Computed values

DFT-r2SCAN predicts that wurtzite GaN doped with 8.33% Lu on the cation sites ((0001) film, 0% biaxial strain, one Ga44Lu4N48 SQS) (remark: the same calculation in r2SCAN+rVV10 missed its lab check) has an optical permittivity perpendicular to c of 5.51 and an optical permittivity along c of 5.67.
HSE06-D3(BJ)//r2SCAN+rVV10 gives the reaction O-H* + Hf(OtBu)4 → O-Hf(OtBu)3* + tBuOH (Hf(OtBu)4 = tetrakis(tert-butoxo)hafnium) at a full inhibitor layer of bis(dimethylamino)dimethylsilane (bound by SiMe2(NMe2)2 + H* → SiC4H12N* + C2H7N; 1.7 per nm²) on amorphous HfO2 film surface with an areal OH density of 6.7/nm² (surface cell area 1.19 nm²) (remark: not checked against measurements; a higher saddle may lie on the way; a surface atom is drawn up, over an unknown barrier; an unconfirmed saddle; crowded by its periodic images; one patch of a glass that a learned potential made) an activation barrier (from the adsorbed state) of 1.74 eV.
LAK predicts that interstitial-type F defect in an electrode/dielectric/electrode stack of Ru(0001) and amorphous HfO2 (interface 1, 2.1 Å from the electrode's surface plane, 10.5×10¹³ /cm²) (remark: one site in one model; includes a wider rearrangement of the stack; far spins add noise; not checked against measurements) has a formation energy at the electrode's Fermi level (against F2 molecules) of -4.67 eV.
HSE06 on r2SCAN+rVV10 geometries predicts that P42/nmc HfO2 in which cerium atoms grouped on neighbouring sites replace 12.5% of the host cations (Hf28Ce4O64 supercell, zero stress) (remark: not checked against measurements; the tetragonal cell is distorted, and is tetragonal only on average) has a highest filled level relative to the polar Pca21 phase's (aligned at the anions) of -0.07 eV and a lowest empty level relative to the polar Pca21 phase's (aligned at the anions) of -0.03 eV.
rev-vdW-DF2 gives the SiH3Cl adsorbate on W(110) (remark: this method missed its lab check; some starts fell apart, so it may be short-lived) an adsorption energy (negative if bound) of -2.74 eV and a formation energy (against SiH4(g), HCl(g) and H2(g)) of -3.49 eV.
transition-state theory on rev-vdW-DF2 on r2SCAN+rVV10 geometries gives one helium atom on suspended defect-free graphene (remark: not checked against measurements; rough, by a factor of ten or more; no tunnelling) a log10 of the rate of crossing the barrier through the sheet in s⁻¹ (per opening, from the gas at 1 bar, 25 °C) of -170.2 and a log10 of the rate of crossing the barrier through the sheet in s⁻¹ (per opening, from the gas at 1 bar, 400 °C) of -71.8.
LAK + defect scattering theory gives W_Si in TiSi (No. 62) (remark: not checked against measurements; only the initial slope, as a whole at.% may add far less) a residual resistivity in the dilute limit (averaged over directions) of 68.9 μΩ cm per at.%.
r2SCAN + Boltzmann transport with electron-phonon scattering predicts that half-Heusler PdMgSb (No. 216) (remark: this method missed its lab check on Hall coefficients for a constant mean free path) has an ordinary weak-field Hall coefficient at 295 K (negative if electron-like) of 2.04 ×10⁻¹⁰ m³/C and a phonon-limited Hall mobility at 295 K of 20 cm²/(V s).
transition-state theory on optB88-vdW//r2SCAN+rVV10 (no better than guessing on published processes) predicts that the initial uptake of (1-ethyl-1,4-cyclohexadiene)(ethylbenzene)ruthenium after the inhibitor (dimethylamino)trimethylsilane (100 Pa; a layer with a one-molecule gap in each cell wherever it stays) on clean Ru(0001) surface versus an a-SiO2 surface with 4.1 OH groups per nm² (precursor gas at 10 Pa) (remark: r2SCAN+rVV10 missed its lab check on sticking probabilities; first steps on ideal surfaces, not a film's selectivity; one patch of a glass that a learned potential made; the limits are for a further step that takes 1 s or no time; the reference surface relaxed to a lower form; the slab has a lower form; this approach missed its lab check on selectivity; uptake on Ru(0001) may be too high; uptake on SiO2 is rough) has a lower limit of log10 of the uptake rate on Ru(0001) over that on SiO2 (150 °C) of 6.3, a lower limit of log10 of the uptake rate on Ru(0001) over that on SiO2 (250 °C) of 5.1, a upper limit of log10 of the uptake rate on Ru(0001) over that on SiO2 (150 °C) of 16.3 and a upper limit of log10 of the uptake rate on Ru(0001) over that on SiO2 (250 °C) of 17.1.
r2SCAN+rVV10 predicts that the reaction Si-O + H2O → Si-OH + H-O of one molecule with one Si-O bond in non-crystalline silicon oxycarbide containing 9 atom % C but no H (simulation cell Si42C10O64) (before reaction, molecule adjacent to a single bond of length 1.67 Å selected for low TS energy, target Si bound to 4 O, departing O bound to 2 Si with a bond angle of 133°) (remark: the glass is a bond-switching model; other bonds change too) has a distance from the attacked Si to the leaving O of 1.67 Å, a distance from the attacked Si to the molecule's O of 5.48 Å, a distance from the molecule's O to the transferred H of 0.97 Å and a distance from the leaving O to the transferred H of 4.54 Å.
DFT-r2SCAN predicts that sulfur interstitial at the extrinsic Frank partial in Si (No. 227) (Burgers vector 1/3⟨111⟩, line along ⟨110⟩, fault plane (111), core structure: 5/7 ring, with every atom fourfold, one defect per 15.4 Å of line) (remark: this method missed its lab check) has a binding energy to the dislocation (positive if they attract, charge 0) of 2.22 eV.
r2SCAN+rVV10//rev-vdW-DF2 predicts that Mo(NH)(PF3)3* dissociation to MoN(PF3)3* and H* on the Mo/N termination of β-Mo2N(001) (remark: the same calculation in rev-vdW-DF2 missed its lab check) has an activation barrier from the adsorbed reactant of 1.30 eV.
HISS predicts that an O vacancy with added 2 H near the interface of amorphous SiO2 on amorphous InGaZnO4 (model 2) (1.3 Å from interface 2 on the amorphous InGaZnO4 side) (remark: one site in one model; a lower structure may be missing; the passivant doesn't stay bonded at the defect; an unsure charge correction; not checked against measurements) has a binding energy (positive if bound) relative to 2 free H atoms (Fermi level at the VBM of amorphous InGaZnO4) of 11.61 eV and a binding energy (positive if bound) relative to 2 free H atoms (Fermi level at mid-gap of amorphous InGaZnO4) of 8.06 eV.
DFT-r2SCAN gives an O atom (bonded to 4 Zn; 2.83 Å from the defect) at an O vacancy holding one H (charge -1; as H on metal; the missing O was bonded to 4 Zn; nearest metals Zn at 1.8 Å, Zn at 1.8 Å, Zn at 2.2 Å, Zn at 2.7 Å and Zn at 3.3 Å) in amorphous ternary oxide containing gallium and zinc in a mole ratio of 1 to 5 (remark: not checked against measurements; a learned potential made the glass; metals trap two of the electrons, and in HSE06 such forms are almost never as stable as charge +1; without the cell's charged background, about 0.2 eV higher per unit of positive charge; with the core hole its sign may differ) an initial-state O 1s binding-energy shift (relative to its element's mean in the defect-free film) of -0.27 eV and an initial-state O 1s binding-energy shift (relative to the same atom without the defect) of -0.09 eV.
DD-PBE0 on HSE06 geometries gives V_N–C_N in 2H-AlN (charge -1, spin 1/2, about Cs symmetry, nucleus: Al with 4 N at 1.87 to 1.89 Å, 5.95 Å from the atom with the most spin) a quadrupole coupling eQVzz/h of ²⁷Al of 1.13 MHz and a net spin on the atom (in its Voronoi cell) of 0.009 electrons.
r2SCAN+rVV10 + harmonic transition-state theory on rescaled rev-vdW-DF2 geometries and vibrations gives penetration of atomic hydrogen into the silicon-terminated (112) surface of tetragonal-phase MoSi2 (the most weakly bound atom of an adsorbed layer of 9.7 H atoms/nm² (8 per cell), with the others left on the surface, from its most stable site up to 2.15 Å deep to that 2.15 to 4.3 Å deep, no tunneling) (remark: not checked against measurements) a log10 of the rate constant in s⁻¹ (200 °C) of 9.9, a log10 of the rate constant in s⁻¹ (300 °C) of 10.5 and a log10 of the rate constant in s⁻¹ (400 °C) of 10.9.
DFT-r2SCAN gives V_Hf–P_Si in hafnon (HfSiO4) (charge -1, C1 symmetry, local vibrational mode: the 2nd highest of 2 found about its light atoms, in a phonon gap) (remark: further local modes may be missing; may lie within the host's longitudinal optical band) a share of the mode's kinetic energy (on the defect's O) of 0.37, a share of the mode's kinetic energy (on a Si 1.70 Å from the defect's O) of 0.27, a share of the mode's kinetic energy (on an O 1.49 Å from the defect's O) of 0.20 and an angle of the motion from the c axis (for the defect's O) of 23 degrees.
r2SCAN+rVV10//rev-vdW-DF2 predicts that the reaction cyclo[C(CH(CH3)2)CHCH2C(CH3)CHCH]* → cymene* + H* on Ru(10-11) (cymene: p-cymene) (remark: not checked against measurements) has a reaction energy (each species adsorbed separately) of -0.88 eV.
LAK on r2SCAN geometries gives an O atom (bonded to 3 In; 2.45 Å from the defect) at an O vacancy holding one H (charge -1; as H on metal; the missing O was bonded to 4 In; nearest metals In at 2.2 Å, In at 2.4 Å, In at 2.5 Å, In at 2.6 Å and In at 2.6 Å) in In-Ga-Zn oxide (amorphous, 10:1:1 metal atomic ratio) (remark: such values missed their lab check; a learned potential made the glass; it may ionize in a larger cell; metals trap two of the electrons, and in HSE06 such forms are almost never as stable as charge +1) a quadrupole coupling C_Q of ¹⁷O of 3.71 MHz.
r2SCAN+rVV10 gives a free-standing (001) film of 6 cation layers cut from polar orthorhombic (Pca21) ZrO2 (polar axis c, at -3% biaxial strain, bare, faces named by its polarization as cut) (remark: not checked against measurements; the film left that phase as it relaxed, and what it became depends on the search) a mean bond length in cation layer 1 (counted from the polarization's positive face) of 2.042 Å, a mean bond length in cation layer 2 (counted from the polarization's positive face) of 2.103 Å, a mean bond length in cation layer 3 (counted from the polarization's positive face) of 2.123 Å, a mean bond length in cation layer 4 (counted from the polarization's positive face) of 2.123 Å, a mean bond length in cation layer 5 (counted from the polarization's positive face) of 2.104 Å and a mean bond length in cation layer 6 (counted from the polarization's positive face) of 2.042 Å.
DFT-r2SCAN predicts that a Zn atom (neighbours O at 1.92, 2.00 and 2.12 Å; H at 1.63 Å; nearest metal Ga at 2.93 Å; 1.64 Å from the defect) at an O vacancy holding one H (charge -1; as H on metal; the missing O was bonded to 1 In, 1 Ga and 2 Zn; nearest metals Zn at 1.6 Å, In at 1.6 Å, Zn at 2.1 Å, Zn at 2.4 Å and Ga at 2.9 Å) in amorphous In-Ga-Zn oxide (In:Ga:Zn = 1:1:4) (remark: not checked against measurements; a learned potential made the glass; it may ionize in a larger cell; metals trap two of the electrons, and in HSE06 such forms are almost never as stable as charge +1; without the cell's charged background, about 0.2 eV higher per unit of positive charge; with the core hole its sign may differ) has an initial-state Zn 1s binding-energy shift (relative to its element's mean in the defect-free film) of 0.83 eV and an initial-state Zn 1s binding-energy shift (relative to the same atom without the defect) of 0.63 eV.
PBE0-D3(BJ)//ωB97X-D3(BJ) gives the gas-phase dissociative ionization e⁻ + Si(nBu)F3 → SiF3⁺ + nBu + 2 e⁻ (remark: not checked against measurements) a thermochemical threshold energy at 0 K of 13.29 eV.
rev-vdW-DF2 gives NH3 adsorbed on Rh(111) already carrying 4.0 Cl adatoms per square nanometre (supercell area of 1.01 nm²) (remark: this method missed its lab check on clean surfaces) an adsorption energy (negative if bound) of -1.16 eV and a change in adsorption energy from the clean surface (positive if weaker) of -0.02 eV.
r2SCAN+rVV10 gives a shorted MIM structure with VN(001) plates and a (001)-oriented P4mm PbTiO3 insulator (17 cation planes thick, ending in TiO2, rock-salt VN strained to fit the film, abrupt single-domain model) (remark: the same calculation in HSE06 missed its lab check; the electrode is strained by up to 5.3%; sensitive to the k-mesh; carriers spilled into the film in r2SCAN+rVV10, so barriers and fields reflect a pinned band edge, not the interface) an electron barrier (interface that the polarization points away from) of 0.24 eV, an electron barrier (interface that the polarization points toward) of -0.35 eV, a hole barrier (interface that the polarization points away from) of 1.75 eV and a hole barrier (interface that the polarization points toward) of 2.33 eV.
rev-vdW-DF2 gives NH3 adsorbed on Si-terminated ZrSi2(021) (axes c < a < b) (remark: this method missed its lab check) an adsorption energy (negative if bound) of -0.96 eV.
HSE06 on r2SCAN geometries predicts that an O atom (bonded to 2 In, 1 Ga and 1 Zn; 3.15 Å from the defect) at an O vacancy holding two H (charge 0; as two H on metals; the missing O was bonded to 1 Ga and 3 Zn; nearest metals Zn at 1.7 Å, Zn at 1.9 Å, Zn at 2.5 Å, Ga at 3.1 Å and In at 3.4 Å) in amorphous InGaZnO4 (remark: such values missed their lab check; a learned potential made the glass) has a quadrupole coupling C_Q of ¹⁷O of -3.10 MHz.
r2SCAN ΔSCF on HSE06+D3(BJ) geometries predicts that a Hf atom (bonded to 6 O at 2.03 to 2.15 Å; 6.0 Å into the amorphous HfO2 from the interface) in a stack of a-HfO2/ML-WSe2 (remark: atoms' shifts narrowly missed their lab check; one small model of the interface; the frozen core made Hf's shifts 21% too large in test molecules) has a core-level Hf 4f binding-energy shift (relative to the mean line inside the amorphous HfO2) of -0.01 eV.
r2SCAN-D4//ωB97X-D3(BJ) gives the OH⁺ + CuCl + 2e⁻ fragmentation channel of gas-phase CuCl(OH) under electron impact (remark: not checked against measurements; the double hybrid and the other functionals disagree) a thermochemical threshold energy at 0 K of 16.03 eV.
r2SCAN+rVV10 gives zinc- and niobium-codoped wurtzite GaN, with 16.7% and 8.33% of cation sites occupied, respectively (fully relaxed, single Ga36Zn8Nb4N48 SQS, single domain) (remark: this method missed its lab check) a piezoelectric constant d33 of 3.8 pm/V, a piezoelectric constant d31 of -1.7 pm/V, a piezoelectric constant d15 of -3.1 pm/V and a piezoelectric constant d33,f of a clamped film (along c) of 2.71 pm/V.
transition-state theory on r2SCAN+rVV10 predicts that H2O adsorbed on a full inhibitor layer of ethanol (bound by EtOH → C2H5O* + ½ H2; 5.9 per nm²) on bare Mo(110) (1.54 nm² cell) (remark: this method missed its lab check on layers' densities and losses; includes a rearrangement of the surface; the reference surface relaxed to a lower form) has a Arrhenius activation energy of molecular desorption (250 °C) of 0.58 eV, a log10 of the prefactor of molecular desorption in s⁻¹ (250 °C) of 16.9, a log10 of the rate constant of molecular desorption in s⁻¹ (150 °C) of 10.0, a log10 of the rate constant of molecular desorption in s⁻¹ (250 °C) of 11.3, a log10 of the rate constant of molecular desorption in s⁻¹ (350 °C) of 12.2 and a log10 of the rate constant of molecular desorption in s⁻¹ (450 °C) of 12.8.
scalar-relativistic CCSD(T) gives the xenon–iridium neutral-atom pair in isolation (lowest-energy electronic solution found, vs. two non-interacting atoms) (remark: not checked against measurements) an interaction energy (1 Å apart) of 341.0 eV and an interaction energy (1.1 Å apart) of 218.5 eV.
B2GP-PLYP-D3(BJ)//ωB97X-D3(BJ) predicts that the vapor-phase elimination of atomic O from WOBr3 to give WBr3 (remark: not checked against measurements) has a bond dissociation energy at 0 K of 7.36 eV.